When rutile tantalum(IV) oxide in P4_2/mnm is calculated with DFT-r2SCAN, the formation energy is -2.8 eV per atom.

We ran r2SCAN+rVV10 on AcKSiSe4 in P2_1 and found that its formation energy is -1.5 eV per atom.

When MgInF3 in Pm-3m is calculated with r2SCAN+rVV10, the formation energy is -3.0 eV per atom.

When CsScW2O8 in P-3m1 is calculated with DFT-r2SCAN, the formation energy is -2.7 eV per atom.

When AcCBr in C2/m is calculated with optB86b-vdW, the formation energy is -1.1 eV per atom.

When Rh3Ce in Pm-3m is calculated with DFT-r2SCAN, the formation energy is -0.7 eV per atom.

We ran r2SCAN+rVV10 on HfPdPb in Amm2 and found that its formation energy is -0.4 eV per atom.

When ordered Cs1.5Na0.5WO4 in Pmn2_1 is calculated with DFT-r2SCAN, the formation energy is -2.3 eV per atom.